- WO(OH)Cl2/W(110): rev-vdW-DF2 (remark: some starts fell apart, so it may be short-lived) minimum W-W bond length between adsorbate and surface 2.58 Å, shortest adsorbate-to-substrate Cl–W bond distance 2.50 Å, shortest adsorbate-to-substrate O–W bond distance 1.95 Å, length of the W–Cl bond in the adsorbed state 2.44 Å, length of the W–O bond in the adsorbed state 1.90 Å, length of the O–H bond in the adsorbed state 0.97 Å
- WO2Cl2 adsorbed on Si-terminated tetragonal WSi2(112): rev-vdW-DF2 minimum W-W bond length between adsorbate and surface 2.54 Å, shortest adsorbate-to-substrate W–Si bond distance 2.71 Å, shortest adsorbate-to-substrate O–Si bond distance 1.67 Å, maximum W–Cl bond distance in the adsorbate 2.35 Å, maximum W–O bond distance in the adsorbate 1.96 Å